Simulation summary

orthorhombic Ga₂AlN₃ (Imm2) was studied in r2SCAN with the gap of HSE06, with independent particles, where its highest principal refractive index n_max (532 nm) equals 2.22.

Mg5SeS4 (R-3m) was studied in r2SCAN with the gap of HSE06, with independent particles, where its highest principal refractive index n_max (532 nm) equals 2.37.

Within r2SCAN with the gap of HSE06, with independent particles, orthorhombic La₃GaO₆ (Cmc2₁) is found to have a highest principal refractive index n_max (532 nm) of 2.00.

Within r2SCAN with the gap of HSE06, with independent particles, La2ZrO5 (Pnma) is found to have a highest principal refractive index n_max (532 nm) of 2.06.